Computed values

HSE06 gives Pt3Mg [Cmmm] (remark: without LO-TO splitting) a maximum zone-center phonon frequency (no LO-TO splitting) of 273 cm⁻¹.

r2SCAN+SOC predicts that monoclinic AcRb2Te4Y [P2/m, monoclinic] has an atomic volume of 40.8 Å^3/atom.